- diamond (C), germanium–vacancy pair, charge -1, spin 1/2, about C2h symmetry, nucleus: C with 4 C at 1.52 to 1.55 Å, 2.44 Å from the atom with the most spin, mean of 4 alike: PBEsol on HSE06 geometries (remark: not a gapped ground state in this method) carbon-13 contact hyperfine coupling 7.04 MHz, b(¹³C) (where A∥ = a + 2b) 1.74 MHz, local spin population from Voronoi analysis 0.012 electrons
- 4H-SiC in P6_3mc, osmium substitutional on silicon, 4H polytype, charge -1, spin 1/2, on the hexagonal site of Si, about Cs symmetry, nucleus: C with 3 Si at 1.83 to 1.84 Å and 1 Os at 2.06 Å, 2.06 Å from the atom with the most spin: PBEsol on HSE06 geometries carbon-13 contact hyperfine coupling 4.80 MHz, b(¹³C) (where A∥ = a + 2b) 4.95 MHz, local spin population from Voronoi analysis 0.062 electrons